an O vacancy near the interface of HfO2 on Ge(001), 0.4 Å into the amorphous HfO2 from interface 1, the upper (001) face of Ge against HfO2, at a site bonded to 2 Ge + 1 Hf; HSE06 hybrid DFT (remark: one site in one model; one charge is only metastable; a nearby site is lower; a lower state of another sort isn't counted; includes a wider rearrangement of the stack; the carrier is trapped on other atoms nearby; a lower structure may be missing; a broken-symmetry spin state; this method missed its lab check); vertical trap level ET − EV(Ge) for charge +2 → +1: 0.28 eV; reorganization energy in the final charge state, q = +2 → +1: 0.39 eV; mass-weighted atomic displacement on charge capture or emission, ΔQ (+2/+1): 5.1 amu^½ Å